Calculated properties

Crystal  Symmetry  Functional  Result
AlN  F-43m, No. 216  the RPA on two polymorphs  correction by the RPA to the energy above the start 0.0 meV per atom; energy above the start by the RPA 0.0 meV per atom; lowering by the RPA of the energy above the start 0.0 meV per atom
antifluorite K2O  Fm-3m  the RPA on two polymorphs  correction by the RPA to the energy above the start 0.0 meV per atom; energy above the start by the RPA 0.0 meV per atom
β-Ge3N4  P63/m  the RPA on two polymorphs  correction by the RPA to the energy above the start 0.0 meV per atom; energy above the start by the RPA 0.0 meV per atom; lowering by the RPA of the energy above the start 0.0 meV per atom
cubic TiPbO<sub>3</sub>  -  the RPA on two polymorphs  correction by the RPA to the energy above the start 0.0 meV per atom; energy above the start by the RPA 0.0 meV per atom
La2MoO6  I-42m  the RPA on two polymorphs  correction by the RPA to the energy above the start 0.0 meV per atom; energy above the start by the RPA 0.0 meV per atom; lowering by the RPA of the energy above the start 0.0 meV per atom